compound & space group & system & theory & work function Φ [eV] \\
\hline
SnPdPr(10-10) surface & P-62m & - & r2SCAN & 2.9 \\
CePt2In6Sn & I4/mmm & (105) surface & RPBE & 3.7 \\
Li2CaPt3 & P6/mmm & (10-11) surface & r2SCAN & 3.3 \\
Mo3N2 & R-3m & (10-17) surface & r2SCAN & 4.2 \\
BiAg3Se4(201) surface & C2/m & - & r2SCAN+rVV10 & 5.3 \\
Co2PrAs2(103) surface & I4/mmm & - & r2SCAN & 4.0 \\
AuCu3-type Tl3Y(111) surface & Pm-3m & - & r2SCAN & 3.8 \\
Sn6PdSr2(223) surface & Cmce & - & PBEsol & 3.8 \\
Sc4Bi2O & I4/mmm & (001) surface & r2SCAN+rVV10 & 3.0 \\
FeGe(510) surface & C2/m & - & r2SCAN & 4.4 \\
NiMoB2(001) surface & Pnma & NSP calculation & r2SCAN & 5.0 \\
Nb4NiGa & P4/mcc & (211) surface, no spin & r2SCAN & 4.3 \\
Ta2Ge(112) surface & I4/mcm & - & r2SCAN & 4.2 \\
BaRh2P2 & I4/mmm & (103) surface & r2SCAN & 3.6 \\
Pd6Sc5Ca(100) surface & Cmmm & - & r2SCAN & 3.4 \\
Sc2AsS(10-14) surface & R-3m & - & r2SCAN & 3.2 \\